NiAuTe (space group F-43m, cubic) by PET-OMat-S (machine-learned potential) → average volume per atom 19.5 Å³ per atom
BaAgSn (space group P63/mmc, hexagonal) by optB86b-vdW → theoretical bandgap 0.00 eV
TiTaAl (space group P63/mmc, hexagonal) by PET-MAD-S 1.6 (machine-learned potential) → average volume per atom 16.6 Å³ per atom
PdPtAgGa (space group I4/mmm, tetragonal), +1% isotropic strain within the (001) plane by MACE-MPA-0 (machine-learned potential) → lowest zone-centre optic mode frequency (negative when imaginary) 66.42 cm⁻¹
PtN2O2 (space group R-3m, rhombohedral) by r2SCAN+D3(BJ) (remark: doubtful) → hole effective mass (harmonic mean over directions) 3.856 m_0
Ta3NbW2Ag2 (space group Pmm2, orthorhombic), lattice fixed to that of Ta3NbW2Ru2 by HISS+SOC → N(E) within ~0.2 eV of EF 0.563 states/eV per atom
Sr5S4Te (space group I4/m, tetragonal) by DD-r2SCANH → theoretical bandgap 3.91 eV
AlBr2I (space group P-1), at 2 GPa by DFT (LDA) → average volume per atom 27.6 Å³ per atom
HfVPt2 (space group Imma, orthorhombic) by PET-OMAD-S (machine-learned potential) → average volume per atom 16.0 Å³ per atom
TiNbFe (space group Imma, orthorhombic) by PET-OMat-S (machine-learned potential) → Hill-averaged shear modulus GH 60.35 GPa, Hill-averaged Young's modulus 161.6 GPa, VRH Poisson's ratio 0.339, vL (polycrystal) 5.963 km/s, shear sound speed (polycrystalline) 2.945 km/s, Debye temperature ΘD from the average sound velocity 393.6 K
Rb3BAs2 (space group C2/c, monoclinic), under 3 GPa by DFT-r2SCAN (remark: without LO-TO splitting) → highest optical phonon frequency at Γ 1036 cm⁻¹
YRh2B2C (space group I4/mmm) by PBEsol+DMFT → largest persistent d-electron local moment in the paramagnet 0.054 μB, largest instantaneous d-shell magnetic moment 1.227 μB, mass enhancement factor 1.060
Lu2O2Te (space group P-3m1), -0.5% biaxial strain in the (10-10) plane by DFT-HSE06 → lowest zone-centre optic mode frequency (negative when imaginary) 99.78 cm⁻¹
SnGe7Si4 (space group P1, triclinic) by HISS+SOC → theoretical minimum direct energy gap 1.229 eV
A15 Ti3Ir by HISS → N(E) within ~0.4 eV of EF 0.781 states/eV per atom
VWNbRu (space group F-43m, cubic) by DFT (LDA) → ΔEf -0.08 eV/atom
Tl2MnCl5Br (space group I4mm, tetragonal), lattice fixed to that of Cs2MnCl5Br by r2SCAN0 → net spin moment 0.33 Bohr magnetons per atom
Cu2Hg2Ga2TeS5 (space group P1, triclinic) by r2SCAN+D3(BJ)+SOC → average volume per atom 21.8 Å³ per atom
Fr2S3 (space group Cmc21, orthorhombic) by PET-MAD-S 1.6+D3(BJ) (machine-learned potential) → average volume per atom 36.1 Å³ per atom
NaAgCdSiO4 (space group I-4, tetragonal) by DFT-PBEsol (remark: without LO-TO splitting) → highest optical phonon frequency at Γ 848 cm⁻¹
MgCdZn2S4 (space group I-4, tetragonal) by DFT-PBEsol → average volume per atom 21.3 Å³ per atom
Mo3C2P (space group R32, rhombohedral) by DFT-PBEsol → K0 306 GPa
SnSiO4 (space group Pnc2) by SevenNet-0+D3(BJ) (machine-learned potential) → lowest zone-centre optic mode frequency (negative when imaginary) 92.25 cm⁻¹
Ta5W3N8 (space group C2/m, monoclinic) by HISS+SOC → theoretical bandgap 0.00 eV
PbGeSn2S3Se (space group Pm) by DFT (LDA) → theoretical bandgap 0.00 eV
TiPdGe (space group P-62m, hexagonal) by r2SCAN-L → N(E) within ~0.2 eV of EF 0.485 states/eV per atom
LiScPb2O6 (space group R3, rhombohedral), under uniaxial strain of +1.6% in the [11-20] direction, other dimensions fixed by DFT-r2SCAN → static εr 18.7
BeHg4Te5 (space group I-4, tetragonal) by DFT-HSE06 → average volume per atom 32.1 Å³ per atom
In2SbBi (space group I-42d) by MACE-MPA-0 (machine-learned potential) → average volume per atom 37.7 Å³ per atom
MoN (space group Pm-3m) by r2SCAN+SOC → N(E) within ~0.2 eV of EF 0.363 states/eV per atom
Ti3Ag5 (space group Amm2, orthorhombic) by optB88-vdW → theoretical bandgap 0.00 eV
Mg3Hg2ZnS6 (space group P3m1, trigonal) by r2SCAN+SOC → hole effective mass (harmonic mean over directions) 0.699 m_0